The (100) surface plane of Zr10NiSnSb4 (space group I422) (NM calculation) was studied in r2SCAN meta-GGA, where its surface energy per unit area equals 1.43 J/m².
Within r²SCAN+rVV10, the (001) surface plane of BaSr3Bi2O (space group I4mm) is found to have a surface energy per unit area of 0.47 J/m².
The (021) surface plane of Cu2SiTe2Se (space group Cmc2_1) was studied in r2SCAN meta-GGA (remark: may be polar), where its surface energy per unit area equals 0.33 J/m².
The (001) surface plane of Ca3Mg5Si8O24 (space group P1) was studied in r2SCAN meta-GGA, where its surface energy per unit area equals 1.08 J/m².